First-principles data

[hybrid DFT (HSE06)] beta-Si3N4 (space group P63/m), vacancy of N next to a vacancy of Si, on the N site with 3 Si neighbours at a mean 1.73 Å, net spin 1 μB at charge 0 and 0 μB at charge -1, in a metastable form at charge -1: transition level above valence band (0/-1) = 1.67 eV, transition level below conduction band (0/-1) = 4.10 eV
[HSE06-D3(BJ)//r2SCAN+rVV10] amorphous SiO2 with 4.1 OH per nm², reaction [C2H3O2]* + RuCp2 → C5H5* + [C2H3O2]Ru(C5H5) (RuCp2 = bis(cyclopentadienyl)ruthenium) at a full inhibitor layer of acetic acid (bound by AcOH + OH* → C2H3O2* + H2O; 3.4 per nm²), 1.45 nm² cell (remark: not checked against measurements; one patch of a glass that a learned potential made; the separated products may be too high; the slab has a lower form): reaction energy (from the separated reactants to the separated products) = 2.71 eV
[RPBE] F2 adsorbed on bare Ti(0001), coverage 0.84 per nm², reacted: split into 2 × F (on Ti), 1 F-F bond opened (remark: the same calculation in r2SCAN+rVV10 missed its lab check; the slab's magnetism is unchecked): reactive adsorption energy from the gas (negative if exothermic) = -10.30 eV
[r2SCAN+rVV10 on rev-vdW-DF2 geometries] W/1H-NbS2 free-standing monolayer with one S2 double vacancy, both S atoms of a column removed (one W atom) (remark: this method missed its lab check; noisy, as this method makes the sheet falsely magnetic): binding energy (at its deepest site, against the free atom, positive if bound) = 6.65 eV, energy relative to the free atom (at the transition state for passing through) = -4.24 eV, energy relative to an adatom on the pristine sheet (at its deepest site) = -0.28 eV, energy relative to an adatom on the pristine sheet (at the transition state for passing through) = 2.13 eV
[DLPNO-CCSD(T)/CBS//B3LYP-D4 plus ωB97M-V/SMD solvation] Si–O bond cleavage in Si(OSiH3)2F-OSiH3 (a cluster model of SiO2) by HF together with H3O⁺ in aqueous solution, 3 more waters included explicitly, 1 mol dm⁻³ etchant with its components already associated, proceeds associatively (remark: this method missed its lab check): Gibbs energy of the reactant complex relative to the separated reactants (25 °C) = 36.2 kJ/mol, Gibbs energy of the first transition state relative to the separated reactants (Si-F forms and H transfer, 25 °C) = 76.2 kJ/mol, Gibbs energy of the first intermediate relative to the separated reactants (adduct, 25 °C) = 62.0 kJ/mol, Gibbs energy of the second transition state relative to the separated reactants (H transfer, 25 °C) = 64.5 kJ/mol, Gibbs energy of the second intermediate relative to the separated reactants (adduct, 25 °C) = 53.9 kJ/mol, Gibbs energy of the product complex relative to the separated reactants (25 °C) = 26.4 kJ/mol
[optB88-vdW//rev-vdW-DF2] CHCHCHC adsorbate on a Si/Ti-terminated (131) slab of C54-type TiSi2 (bulk axes a < b < c) (remark: the same calculation in rev-vdW-DF2 missed its lab check): formation energy (against CH4(g) and H2(g)) = 3.51 eV
[HSE06 on r2SCAN geometries] amorphous In-Ga oxide (In:Ga = 3:1), O atom (bonded to 3 In and 1 Ga at 1.91 to 2.36 Å), defect-free, quenched sample 2 (remark: such values missed their lab check; a learned potential made the glass): quadrupole coupling C_Q of ¹⁷O = -3.03 MHz
[ωB97M-V//ωB97X-D3(BJ)] gaseous AlCl(NCO), name: chloro(isocyanato)aluminium: Al 3s share of the orbital emptied by vertical ionization = 48 %, Al 3p share of the orbital emptied by vertical ionization = 22 %, Cl 3p share of the orbital emptied by vertical ionization = 13 %, N 2p share of the orbital emptied by vertical ionization = 5 %, share of the orbital emptied by vertical ionization that lies outside the free atoms' occupied shells = 6 %, root-mean-square radius of the orbital emptied by vertical ionization = 1.8 Å